DFT results

Calculations on Cd6S4TeSe (C2) with PBEsol (remark: doubtful: the cell and its end members may not have kept one structure) yield an energy of mixing from Cd3S2Se and Cd3S2Te in the C2/c structure of 2.621 meV/atom.